We ran LAK on r2SCAN geometries on an O atom (neighbours Ga at 1.86 Å (which has 4 O), In at 2.13 Å (4 O), In at 2.14 Å (5 O); 2.62 Å from the defect) at an O vacancy (charge +1; the missing O was bonded to 2 In, 1 Ga and 1 Zn; nearest metals Ga at 1.9 Å, Zn at 2.0 Å, In at 2.2 Å, In at 2.3 Å and In at 3.7 Å) in amorphous InGaZnO4 (cooled at 270 K/ps) (remark: not checked against measurements; a learned potential made the glass; it may ionize in a larger cell; this form is never the stable one in HSE06) and found that its isotropic hyperfine interaction constant of the ¹⁷O nucleus is -123 MHz, its principal ¹⁷O HFCC (smallest in magnitude) is -118 MHz, its principal ¹⁷O hyperfine coupling constant of intermediate magnitude is -119 MHz and its largest-magnitude ¹⁷O A-tensor principal component is -133 MHz.